Simulation summary

- wurtzite-structure GaN containing 25 at.% zinc and 25 at.% hafnium relative to total cations, stress-free, one quasi-random Ga24Zn12Hf12N48 cell, single domain: DFT-PBEsol (remark: the same calculation in r2SCAN+rVV10 missed its lab check) piezoelectric coefficient d33 23.7 pm/V, piezoelectric coefficient d31 -8.5 pm/V, piezoelectric coefficient d15 -3.9 pm/V, effective thin-film piezoelectric constant d33,f, clamped in plane, along c 13.25 pm/V
- CuHfSi2 (space group P4/nmm, No. 129), r2SCAN structure: r2SCAN + Boltzmann transport with a constant mean free path (remark: this method missed its lab check) Hall carrier density at 295 K from the absolute value of the average Hall coefficient 1.29 ×10²² cm⁻³, Hall mobility μH at 295 K per nanometer of mean free path 3.28 cm2/V·s
- H/Si0.5Ge0.5(100)-(2×1) with 1 H on every dimer atom, reaction Si-H* + WF6 → Si-WF5* + HF (ligand exchange on a hydrogen-ended surface), 1.22 nm² cell: HSE06-D3(BJ)//r2SCAN+rVV10 (remark: not checked against measurements; one random arrangement of the alloy) E_ads before reaction (negative = bound) -0.41 eV, reaction energy from separated reactants to separated products 0.63 eV, reaction energy from separated reactants to adsorbed products, before desorption 0.53 eV, E_des of the gaseous product 0.10 eV
- tetragonal (P42/nmc) HfO2 with La on 6.25% of the cation sites and compensating vacancies on 1.56% of the O sites, with the dopants filling adjacent cation planes in turn, normal to the polar phase's c axis, stress-free, Hf30La2O63 cell: DFT (LDA) (remark: the same calculation in r2SCAN+rVV10 missed its lab check; the tetragonal cell is distorted, and is tetragonal only on average) energy relative to the polar orthorhombic Pca2_1 phase 0.1 meV per formula unit